Simulation summary

Task: estimate the r2SCAN+rVV10 result for the etch step (*Si)3SiBr + Br(g) → (*Si)2SiBr2 + *Si• (Br• breaking the Si-Si back bond) on H-terminated Si(111) with one H per top-layer Si atom (1.15 nm² slab cell) (remark: without the halogen atom's spin-orbit coupling).
Answer: zero-point correction to the adsorption energy before reaction 0 eV

Task: estimate the r2SCAN+rVV10 result for the etch step (*O)3Sn(OH) + HF(g) → (*O)3SnF + H2O(g) (HF replacing OH; Sn in place of the reacting Si atom) on hydroxylated (101) face of α-cristobalite (SiO2) bearing 4.9 Q³ silanols per nm² (A_cell = 1.63 nm²) (remark: a lower adsorbed state, with the proton already passed, may exist).
Answer: zero-point correction to the adsorption energy before reaction 0.09 eV